Simulation summary

compound & symmetry & case & theory & remark & average DOS within approximately ±0.2 eV of the Fermi level [states/eV per atom] \\
\hline
Mo3Ti2 & R-3m & (11-20) surface, film 13.2 angstroms in thickness & HSE06 & - & 0.728 \\
Al6Cu3Ir & P3m1 & - & LDA & - & 0.184 \\
Ag5InSr & I-4m2 & (100) surface, film 10.8 angstroms in thickness & PBEsol & doubtful & 0.348 \\
PtSi2Zr2 & Immm & (100) surface, film 3.8 angstroms in thickness & HSE06 & doubtful & 0.738 \\